{"formula": "Hg2CdSe2S(110)", "sg": "Cmc2_1", "xc": "r²SCAN", "surface energy [J/m²]": 0.21}
{"formula": "ScRuAl", "sg": "P-6m2", "case": "(0001) surface", "xc": "r²SCAN", "surface energy [J/m²]": 1.36}
{"formula": "Ca3Ag3Ga8(112)", "sg": "Immm", "xc": "r²SCAN", "surface energy [J/m²]": 0.98}
{"formula": "Ca3Au3In", "sg": "Pnma", "case": "(301) surface", "xc": "PBEsol", "surface energy [J/m²]": 0.88}
{"formula": "CaMgAg(101)", "sg": "Pnma", "xc": "r2SCAN+rVV10", "surface energy [J/m²]": 0.81}
{"formula": "NdCoGaH(001)", "sg": "P4/nmm", "xc": "r²SCAN", "surface energy [J/m²]": 1.18}
{"formula": "Pt6CuSn(211)", "sg": "Fm-3m", "xc": "r²SCAN", "surface energy [J/m²]": 1.69}
{"formula": "ZrIn(110)", "sg": "P4/mmm", "xc": "r²SCAN", "surface energy [J/m²]": 1.32}
{"formula": "InGaTe3(11-1)", "sg": "Cc", "xc": "r²SCAN", "remark": "perhaps lowered by a distortion", "surface energy [J/m²]": 0.38}
{"formula": "TaMoN(001)", "sg": "P4/nmm", "xc": "r2SCAN+rVV10", "surface energy [J/m²]": 1.80}
{"formula": "Nd5Si3C(0001)", "sg": "P6_3/mcm", "xc": "r²SCAN", "surface energy [J/m²]": 0.78}
{"formula": "MgCd4Se5", "sg": "I-4", "case": "(132) surface", "xc": "r2SCAN+rVV10", "surface energy [J/m²]": 0.51}
{"formula": "Y11Ni4In9(110)", "sg": "Cmmm", "xc": "r²SCAN", "surface energy [J/m²]": 1.08}
{"formula": "Li4Pd3Ga(10-11)", "sg": "R3m", "xc": "r²SCAN", "surface energy [J/m²]": 0.89}
{"formula": "La3B2N4", "sg": "Immm", "case": "(101) surface", "xc": "r2SCAN+rVV10", "surface energy [J/m²]": 1.54}
{"formula": "HfPd4In3(101)", "sg": "I4/mmm", "xc": "r²SCAN", "surface energy [J/m²]": 1.24}
{"formula": "LaCu4Si2(130)", "sg": "Cmmm", "xc": "r²SCAN", "surface energy [J/m²]": 1.28}
{"formula": "Y2MgCu2(110)", "sg": "P4/mbm", "xc": "r²SCAN", "surface energy [J/m²]": 1.17}
{"formula": "SrRh2O4(010)", "sg": "Pmmn", "xc": "r²SCAN", "surface energy [J/m²]": 1.19}
{"formula": "Ba3InN(111)", "sg": "Pm-3m", "xc": "r²SCAN", "surface energy [J/m²]": 0.27}
{"formula": "Ag2MgSiTe4(101)", "sg": "I-4", "xc": "r2SCAN+rVV10", "surface energy [J/m²]": 0.41}
{"formula": "Zr4PtGa(112)", "sg": "I422", "xc": "r²SCAN", "surface energy [J/m²]": 1.78}
{"formula": "Ag7SeS3(10-1)", "sg": "Cm", "xc": "r²SCAN", "surface energy [J/m²]": 0.30}
{"formula": "NaTlBi4(221)", "sg": "Cmcm", "xc": "r2SCAN+rVV10", "remark": "perhaps lowered by a distortion", "surface energy [J/m²]": 0.38}